Within SevenNet-l3i5 (machine-learned potential), TiVO3 (space group R3c) (remark: not the ground state) is found to have an E_mix (ref. V₂O₃ and Ti₂O₃, both R3̄c) of -47.36 meV per atom.